{"formula": "the reaction Ru(cyclo[CH2CHCHCHCHCH])* → Ru* + cyclo[CH2CHCHCHCHCH]* on Ru(0001) precovered with 9.8 O per nm²", "case": "1.02 nm² cell", "xc": "optB88-vdW//rev-vdW-DF2", "remark": "this method puts whole depositions too far uphill; the layer rearranges into a higher form than its reference, and a lower one may exist; an adsorbed state may be short-lived", "reaction energy with each species adsorbed separately [eV]": 0.97}
{"formula": "amorphous silicon nitride with excess silicon and 13 at.% incorporated H (SiN:H, simulated as Si₅₂N₅₆H₁₆)", "case": "reaction Si-N + H2 → Si-H + H-N of one molecule with one Si-N bond, single reaction site picked for a low TS: breaking bond 1.85 Å, first shell of attacked Si 4 N, first shell of leaving N 3 Si, angles to the bond at leaving atom 110° and 131°", "xc": "PBE0-D3(BJ) on r2SCAN+rVV10 geometries", "remark": "the same calculation in r2SCAN+rVV10 missed its lab check on reaction energies; the glass is a bond-switching model", "energy of the product minus that of the free molecule plus the empty glass [eV]": -0.67}
{"formula": "splitting of chemisorbed TaI₅ into adsorbed TaI₄ and an iodine adatom on Si-terminated TaSi₂(10-12)", "xc": "rev-vdW-DF2", "remark": "this method puts whole depositions too far uphill; the surface itself rearranges", "reaction energy with each species adsorbed separately [eV]": -1.31}
{"formula": "SiCl₂(ads) → SiCl(ads) + Cl(ads) on the W(110) surface", "xc": "rev-vdW-DF2", "remark": "not checked against measurements", "reaction energy with each species adsorbed separately [eV]": -1.28}
{"formula": "OH-terminated amorphous SiO₂ (4.1 OH nm⁻²)", "case": "reaction O-H* + Ru(dmbd)(CO)3 → O-Ru(CO)3(dmbd·H)* (Ru(dmbd)(CO)3 = tricarbonyl(2,3-dimethylbutadiene)ruthenium) at a full inhibitor layer of (dimethylamino)trimethylsilane (bound by SiMe3(NMe2) + H* → SiC3H9* + C2H7N; 2.8 per nm²), surface cell area 1.45 nm²", "xc": "HSE06-D3(BJ)//r2SCAN+rVV10", "remark": "not checked against measurements; one patch of a glass that a learned potential made; the slab has a lower form", "energy of the adsorbed products relative to the separated reactants [eV]": 1.57}
{"formula": "scission of surface-bound Ir(C₂H₅)(CO)₃ into surface-bound Ir(CO)₃ and C₂H₅ on Ir(111)", "xc": "RPBE//rev-vdW-DF2", "remark": "this method puts whole depositions too far uphill; a ligand is bound by another atom than usual", "reaction energy with each species adsorbed separately [eV]": -0.38}
{"formula": "CH₂CHO(ads) → CHCHO(ads) + H(ads) on the Mo(321) surface", "xc": "rev-vdW-DF2", "remark": "not checked against measurements", "reaction energy with each species adsorbed separately [eV]": -0.45}
{"formula": "CH₃C(O)CHC(CH₂)O(ads) → CH₂C(O)CHC(CH₂)O(ads) + H(ads) on the Co(0001) surface", "xc": "RPBE//rev-vdW-DF2", "remark": "not checked against measurements", "reaction energy with each species adsorbed separately [eV]": 0.14}
{"formula": "amorphous HfO2 with 6.7 OH per nm²", "case": "reaction [C2H5O]* + HfI4 → I* + [C2H5O]HfI3 at a full inhibitor layer of ethanol (bound by EtOH + OH* → C2H5O* + H2O; 5.9 per nm²), 1.19 nm² cell", "xc": "optB88-vdW//r2SCAN+rVV10", "remark": "not checked against measurements; in the adsorbed product the ligand only bridges to the surface; one patch of a glass that a learned potential made", "energy of the adsorbed products relative to the separated reactants [eV]": -0.35}
{"formula": "CH₃CH₂CH₂C(ads) → CH₃CH₂CHC(ads) + H(ads) on the Pt(111) surface", "xc": "RPBE//rev-vdW-DF2", "remark": "not checked against measurements", "reaction energy with each species adsorbed separately [eV]": 0.39}
{"formula": "the reaction CHC* → C2* + H* on Rh(111)", "xc": "optB88-vdW//rev-vdW-DF2", "remark": "not checked against measurements", "reaction energy with each species adsorbed separately [eV]": 0.60}
{"formula": "Si(100)-(2×1), with one H on each dimer atom", "case": "etch step F2(g) → F (on a further Si) + F (on the site's own Si and its neighbour Si), with the surface's Si-Si parted (the first reaction of F2 near the Si-H end group's bond of (*Si)2(*SiH)SiH), 1.18 nm² cell", "xc": "RPBE//r2SCAN+rVV10", "remark": "not checked against measurements", "reaction energy from the separated reactants to the product [eV]": -5.02}
{"formula": "reaction Ti(N(CH3)2)2(NH2)* → Ti(N(CH3)2)(NH2)* + N(CH3)2* on N/Ti-terminated TiN(100)", "xc": "rev-vdW-DF2", "remark": "this method puts whole depositions too far uphill", "reaction energy with each species adsorbed separately [eV]": 0.84}
{"formula": "the reaction Cu(C2H5)* + H* → Cu* + C2H6* on Cu(111)", "xc": "rev-vdW-DF2", "remark": "this method puts whole depositions too far uphill", "reaction energy with each species adsorbed separately [eV]": -0.58}
{"formula": "the reaction NCHCHN* → CHCHN* + N* on Al/Ni-terminated NiAl(110)", "xc": "optB88-vdW//rev-vdW-DF2", "remark": "not checked against measurements", "reaction energy with each species adsorbed separately [eV]": 0.57}
{"formula": "Si(001)-2x1:H containing one Sn atom in the subsurface position right below the reaction site", "case": "reaction H* + H* → H2(g) (recombinative desorption) at neighbouring atoms of two dimers in one row (Si-H and Si-H), 2.36 nm² supercell", "xc": "RPBE//r2SCAN+rVV10", "remark": "not checked against measurements", "reaction energy with products at infinite separation [eV]": 2.10, "energy of reaction to the adsorbed products (desorption not included) [eV]": 2.12, "ΔE_des of the gaseous product [eV]": -0.03}
{"formula": "decomposition of adsorbed SiH₃Br to adsorbed SiH₂Br and adsorbed H on silicon-terminated TiSi(210) (indexed with b < c < a)", "xc": "optB88-vdW//rev-vdW-DF2", "remark": "not checked against measurements", "reaction energy with each species adsorbed separately [eV]": 0.01}
{"formula": "OH-terminated a-MoO₃ (4.1 OH/nm²) as a model for molybdenum native oxide", "case": "reaction O-H* + Ru(C6H6)(chd) → O-Ru(C6H6)(chd·H)* (Ru(C6H6)(chd) = (benzene)(1,3-cyclohexadiene)ruthenium), surface cell area 1.46 nm²", "xc": "optB88-vdW//r2SCAN+rVV10", "remark": "not checked against measurements; one patch of a glass that a learned potential made", "energy of the adsorbed products relative to the separated reactants [eV]": -1.88}
{"formula": "Si(001)-2x1:H containing one P atom in the subsurface position right below the reaction site", "case": "reaction Si3H8(g) + H* → SiH3* + Si2H6(g) (exchange with a surface group; the molecule's Si atom gives one of its own H atoms to the leaving group, and takes the surface's) at a surface Si atom, 2.36 nm² supercell", "xc": "HSE06-D3(BJ)//r2SCAN+rVV10", "remark": "not checked against measurements; its electronic state is in doubt; other bonds change too", "overall reaction energy, from separated reactants to separated products [eV]": -0.30, "pre-desorption reaction energy, from separated reactants to adsorbed products [eV]": -0.75, "ΔE_des of the gaseous product [eV]": 0.45}
{"formula": "OH-terminated amorphous Al₂O₃ (7.2 OH nm⁻²)", "case": "reaction Si(nPr)Cl3 → SiC3H7Cl2* + Cl* (Si(nPr)Cl3 = trichloro(propyl)silane), surface cell area 1.11 nm²", "xc": "rev-vdW-DF2//r2SCAN+rVV10", "remark": "not checked against measurements; one patch of a glass that a learned potential made; other bonds change too; the slab has a lower form", "reaction energy to the adsorbed products relative to the separated reactants (annealed surface) [eV]": -1.40}
{"formula": "scission of chemisorbed RuI₂ into adsorbed RuI and adsorbed I on CsCl-type RuSi(110) with Ru/Si termination", "xc": "optB88-vdW//rev-vdW-DF2", "remark": "this method puts whole depositions too far uphill", "reaction energy with each species adsorbed separately [eV]": 0.49}
{"formula": "the reaction Co(Cp)* → Co* + (Cp)* on Si-terminated CoSi2(111)", "xc": "optB88-vdW//rev-vdW-DF2", "remark": "this method puts whole depositions too far uphill", "reaction energy with each species adsorbed separately [eV]": 1.10}
{"formula": "splitting of chemisorbed or physisorbed CHCCHCHC into CCHCHC* + CH* on aluminum-terminated θ-CuAl₂(001)", "xc": "RPBE//rev-vdW-DF2", "remark": "not checked against measurements", "reaction energy with each species adsorbed separately [eV]": 0.40}